According to harmonic transition-state theory on RPBE//rev-vdW-DF2, the reaction Si(CH3)3(OC(CF3)(CHC(CF3)(O)))* → hfac* + Si(CH3)3* on Ru(0001) (hfac: hexafluoroacetylacetonate) (remark: the reactant is unbound in this method, so this means little) has a log₁₀ of the forward rate constant k_f (s⁻¹) at 200 °C of -2.4, a log₁₀ of the forward rate constant k_f (s⁻¹) at 300 °C of 0.1 and a log₁₀ of the forward rate constant k_f (s⁻¹) at 400 °C of 1.8.
According to harmonic transition-state theory on rev-vdW-DF2, the H2O + I → HI + OH reaction with all species adsorbed on Mo(110) (remark: this method missed its lab check on barriers) has a log10(k_f/s⁻¹) at 200 °C, per site at unit coverages of 0.0, a log10(k_f/s⁻¹) at 300 °C, per site at unit coverages of 2.1, a log10(k_f/s⁻¹) at 400 °C, per site at unit coverages of 3.5 and a log10 of the reverse rate constant in s⁻¹ at 300 °C, per site at unit coverages of 10.7.
At the harmonic transition-state theory on optB88-vdW//rev-vdW-DF2 level, SiCl3CH2CHCH2 dissociation into CH2CHCH2 and SiCl3 on the Si-terminated (011) surface of PtSi (lattice axes b < a < c) (remark: the same calculation in rev-vdW-DF2 missed its lab check on barriers; a lower path, on which other bonds change too, may exist) shows a log₁₀ of the forward rate constant k_f (s⁻¹) at 200 °C of -2.2, a log₁₀ of the forward rate constant k_f (s⁻¹) at 300 °C of 0.6, a log₁₀ of the forward rate constant k_f (s⁻¹) at 400 °C of 2.5, a log10 of the reverse rate constant in s⁻¹ at 300 °C, per site at unit coverages of -3.0 and a log10 of the reactive sticking probability at 300 °C of -3.2.
At the harmonic transition-state theory on optB88-vdW//rev-vdW-DF2 level, the H-elimination step cyclo[C(CHCH)CHCHCHCH]* → cyclo[C(CHCH)CCHCHCH]* + H* on an Rh(211) slab (remark: the same calculation in rev-vdW-DF2 missed its lab check on barriers) shows a log₁₀ of the forward rate constant k_f (s⁻¹) at 200 °C of 7.4, a log₁₀ of the forward rate constant k_f (s⁻¹) at 300 °C of 8.5, a log₁₀ of the forward rate constant k_f (s⁻¹) at 400 °C of 9.2 and a log10 of the reverse rate constant in s⁻¹ at 300 °C, per site at unit coverages of 7.1.
According to harmonic transition-state theory on rev-vdW-DF2, *CH3NH2 → *CH2NH2 + *H on Al3Ti(110) (Al-terminated) (remark: this method missed its lab check on barriers) has a log₁₀ of the forward rate constant k_f (s⁻¹) at 200 °C of -3.7, a log₁₀ of the forward rate constant k_f (s⁻¹) at 300 °C of -0.9, a log₁₀ of the forward rate constant k_f (s⁻¹) at 400 °C of 1.1 and a log10 of the reactive sticking probability at 300 °C of -8.8.
At the harmonic transition-state theory on r²SCAN+rVV10//rev-vdW-DF2 level, the MoSi2(10-11) surface reaction SiH3* → SiH2* + H* (hexagonal crystal structure, Si-terminated slab) (remark: the same calculation in rev-vdW-DF2 missed its lab check on barriers) shows a log₁₀ of the forward rate constant k_f (s⁻¹) at 200 °C of 12.7, a log₁₀ of the forward rate constant k_f (s⁻¹) at 300 °C of 12.7, a log₁₀ of the forward rate constant k_f (s⁻¹) at 400 °C of 12.7 and a log10 of the reverse rate constant in s⁻¹ at 300 °C, per site at unit coverages of 8.4.
At the harmonic transition-state theory on rev-vdW-DF2 level, C2H5* → CH3CH* + H* on Co/Si-terminated CoSi(100) (remark: this method missed its lab check on barriers) shows a log₁₀ of the forward rate constant k_f (s⁻¹) at 200 °C of 8.8, a log₁₀ of the forward rate constant k_f (s⁻¹) at 300 °C of 9.6, a log₁₀ of the forward rate constant k_f (s⁻¹) at 400 °C of 10.1 and a log10 of the reverse rate constant in s⁻¹ at 300 °C, per site at unit coverages of 11.9.
According to harmonic transition-state theory on optB88-vdW//rev-vdW-DF2, the elementary step COOH* → CO2* + H* on the N-terminated (10-11) surface of ε-phase TaN (remark: the same calculation in rev-vdW-DF2 missed its lab check on barriers) has a log₁₀ of the forward rate constant k_f (s⁻¹) at 200 °C of 10.2, a log₁₀ of the forward rate constant k_f (s⁻¹) at 300 °C of 10.6, a log₁₀ of the forward rate constant k_f (s⁻¹) at 400 °C of 10.9 and a log10 of the reverse rate constant in s⁻¹ at 300 °C, per site at unit coverages of -0.6.
According to harmonic transition-state theory on r²SCAN+rVV10//rev-vdW-DF2, SiClCH3* -> SiCH3* + Cl* on δ-Ni2Si(100) with Ni termination, in the b < a < c setting (remark: the same calculation in rev-vdW-DF2 missed its lab check on barriers) has a log₁₀ of the forward rate constant k_f (s⁻¹) at 200 °C of 11.9, a log₁₀ of the forward rate constant k_f (s⁻¹) at 300 °C of 12.0, a log₁₀ of the forward rate constant k_f (s⁻¹) at 400 °C of 12.1 and a log10 of the reverse rate constant in s⁻¹ at 300 °C, per site at unit coverages of 10.2.
At the harmonic transition-state theory on optB88-vdW//rev-vdW-DF2 level, the decomposition of surface-bound HCOO to surface-bound CO2 and hydrogen adatom on Ir(211) (remark: the same calculation in rev-vdW-DF2 missed its lab check on barriers; a much lower path may exist) shows a log₁₀ of the forward rate constant k_f (s⁻¹) at 200 °C of 1.9, a log₁₀ of the forward rate constant k_f (s⁻¹) at 300 °C of 3.9, a log₁₀ of the forward rate constant k_f (s⁻¹) at 400 °C of 5.3 and a log10 of the reverse rate constant in s⁻¹ at 300 °C, per site at unit coverages of 4.1.
According to harmonic transition-state theory on r²SCAN+rVV10//rev-vdW-DF2, the reaction CH3CHNCH3* → CH3CNCH3* + H* on Al-terminated θ-CuAl2(001) (remark: the same calculation in rev-vdW-DF2 missed its lab check on barriers) has a log₁₀ of the forward rate constant k_f (s⁻¹) at 200 °C of 1.9, a log₁₀ of the forward rate constant k_f (s⁻¹) at 300 °C of 4.0, a log₁₀ of the forward rate constant k_f (s⁻¹) at 400 °C of 5.4, a log10 of the reverse rate constant in s⁻¹ at 300 °C, per site at unit coverages of 10.5 and a log10 of the reactive sticking probability at 300 °C of 0.0.
According to harmonic transition-state theory on r²SCAN+rVV10//rev-vdW-DF2, the reaction W((CH3)3CN)2* → W(CH3C(CH2)(CH3)N)((CH3)3CN)* + H* on W(110) (remark: the same calculation in rev-vdW-DF2 missed its lab check on barriers) has a log₁₀ of the forward rate constant k_f (s⁻¹) at 200 °C of 8.2, a log₁₀ of the forward rate constant k_f (s⁻¹) at 300 °C of 8.8 and a log₁₀ of the forward rate constant k_f (s⁻¹) at 400 °C of 9.2.